First-principles data

Q: What does r2SCAN meta-GGA give for a C–F defect pair (C$_{Si}$–F$_{i}$) in Si (in the q = -1 charge state) (remark: such values missed their lab check; one k-point can split like atoms by about 0.3 eV; the frozen core may make Si's shifts 10 to 20% too large)?
A: The initial-state Si 2p binding-energy shift from the perfect crystal (one atom 1.5 Å from the defect's centre) is 0.59 eV, the initial-state Si 2p binding-energy shift from the perfect crystal (one atom 1.6 Å from the defect's centre) is 0.50 eV, the initial-state Si 2p binding-energy shift from the perfect crystal (mean over 2 atoms 2.8 Å from the defect's centre) is 0.29 eV, the initial-state Si 2p binding-energy shift from the perfect crystal (mean over 2 atoms 3.1 Å from the defect's centre, the lower in value of 2 sorts there) is -0.46 eV, the initial-state Si 2p binding-energy shift from the perfect crystal (mean over 2 atoms 3.1 Å from the defect's centre, the higher in value of 2 sorts there) is -0.40 eV and the initial-state Si 2p binding-energy shift from the perfect crystal (mean over 2 atoms 3.5 Å from the defect's centre) is -0.37 eV.

Task: estimate the r2SCAN meta-GGA result for a vacancy–vacancy defect pair (V$_{C}$–V$_{C}$) in 4H-SiC (P6$_3$mc) (4H stacking, Q = +2 e, at C positions with 4-fold (1.89 Å) and 4-fold (1.88–1.90 Å) Si coordination) (remark: such values missed their lab check; the frozen core may make Si's shifts 10 to 20% too large).
Answer: initial-state Si 2p binding-energy shift from the perfect crystal (one atom 1.3 Å from the defect's centre) 0.92 eV, initial-state Si 2p binding-energy shift from the perfect crystal (one atom 2.1 Å from the defect's centre) 1.35 eV, initial-state Si 2p binding-energy shift from the perfect crystal (mean over 2 atoms 2.5 Å from the defect's centre) 1.39 eV, initial-state Si 2p binding-energy shift from the perfect crystal (mean over 2 atoms 3.1 Å from the defect's centre) 1.29 eV and initial-state Si 2p binding-energy shift from the perfect crystal (one atom 3.3 Å from the defect's centre) 0.38 eV

Q: What does r2SCAN meta-GGA give for C on O's site next to N on O's site in α-quartz SiO2 (P3221) (charge +1) (remark: such values missed their lab check; the frozen core may make Si's shifts 10 to 20% too large)?
A: The initial-state Si 2p binding-energy shift from the perfect crystal (one atom 1.9 Å from the defect's centre) is 1.10 eV, the initial-state Si 2p binding-energy shift from the perfect crystal (one atom 2.0 Å from the defect's centre) is 1.06 eV, the initial-state Si 2p binding-energy shift from the perfect crystal (one atom 2.6 Å from the defect's centre) is 1.31 eV and the initial-state Si 2p binding-energy shift from the perfect crystal (one atom 3.0 Å from the defect's centre) is 1.62 eV.

Task: estimate the r2SCAN meta-GGA result for C on N's site next to interstitial H in β-Si3N4 (P63/m) (charge 0, on the N site with 3 Si at 1.73 to 1.74 Å) (remark: such values missed their lab check; the frozen core may make Si's shifts 10 to 20% too large).
Answer: initial-state Si 2p binding-energy shift from the perfect crystal (one atom 1.9 Å from the defect's centre) -0.32 eV, initial-state Si 2p binding-energy shift from the perfect crystal (mean over 2 atoms 2.0 Å from the defect's centre) -0.36 eV and initial-state Si 2p binding-energy shift from the perfect crystal (one atom 2.9 Å from the defect's centre) 0.04 eV